Calculated properties

## orthorhombic In₂CsSb₂ in Immm, No. 71
r2SCAN+rVV10 results
elastic shear modulus: 8 GPa
tensile modulus: 21.3 GPa

## rhombohedral Hf₄NH₅ in R3m, No. 160
DFT (r2SCAN) results
elastic shear modulus: 58 GPa
tensile modulus: 158 GPa

## hexagonal Be₃Ni₂Zr in P6/mmm, No. 191
r2SCAN+rVV10 results
elastic shear modulus: 89 GPa
tensile modulus: 226 GPa

## tetragonal Co₂NbYSb₂ in P4̄m2, No. 115
DFT (r2SCAN) results
elastic shear modulus: 76 GPa
tensile modulus: 192 GPa

## zinc-blende beryllium sulfide
r2SCAN+rVV10 results
elastic shear modulus: 70 GPa
tensile modulus: 170 GPa

## orthorhombic Zn₃LaSrNaO₆ in P2₁2₁2₁, No. 19
DFT (r2SCAN) results
elastic shear modulus: 49 GPa
tensile modulus: 125 GPa

## tetragonal MgPb₄Se₅ in I4, No. 79
r2SCAN+rVV10 results
elastic shear modulus: 27 GPa
tensile modulus: 70 GPa

## cubic Pd₃CaBa₃Si₂₀ in Pm3̄n, No. 223
DFT (r2SCAN) results
elastic shear modulus: 32 GPa
tensile modulus: 85 GPa

## orthorhombic Be₃P₂ (beryllium phosphide) in Pmma, No. 51
r2SCAN+rVV10 results
elastic shear modulus: 77 GPa
tensile modulus: 184 GPa

## (NO)(BF4) in P212121
r2SCAN+rVV10 results
elastic shear modulus: 10 GPa
tensile modulus: 25 GPa

## MgHg2ZnSe4 in I-42m
r2SCAN+rVV10 results
elastic shear modulus: 16 GPa
tensile modulus: 45 GPa

## monoclinic Sn₂Pt₂TeS in P2₁, No. 4
r2SCAN+rVV10 results
elastic shear modulus: 59 GPa
tensile modulus: 152 GPa